Simulation summary

With SevenNet-l3i5 (machine-learned potential), we obtain for PdAu6In2 (C2/m) a softest optical mode frequency at q = 0 (negative if unstable) of 32.01 1/cm. With MACE-MPA-0 (machine-learned potential), we obtain for cubic CrAl12 (No. 204) a softest optical mode frequency at q = 0 (negative if unstable) of 144.9 1/cm. With PBEsol, we obtain for monoclinic MgMnBi2S4Br2 (No. 12) (remark: not the ground state) a softest optical mode frequency at q = 0 (negative if unstable) of 41.58 1/cm. With MACE-MPA-0 (machine-learned potential), we obtain for Hf3Se (I-4) a softest optical mode frequency at q = 0 (negative if unstable) of 44.61 1/cm.